largely disordered Mg–ZrO₂ interface, with 4.5 O/nm² at the interface by DFT-r2SCAN (remark: a learned potential made the glass) => work function of the parted electrode 3.727 eV
cubic ScS(100) on hexagonal Ti₂InN(0001) by r2SCAN+rVV10 => work of separation 2.45 J/m², shortest distance across 2.52 Å, contact potential -2.09 eV